Simulation summary

* cubic perovskite RbMgF3 (Pm-3m): GGA-PBEsol V/N 13 Å³/atom
* Li2FeMn3O8 (R3m): MACE-MPA-0 (machine-learned potential) V/N 10 Å³/atom
* GaAlNP (Pmm2), -1% biaxial strain parallel to (001): GGA-PBEsol V/N 15 Å³/atom
* WMoS2Se2 (P3m1): optB88-vdW V/N 20 Å³/atom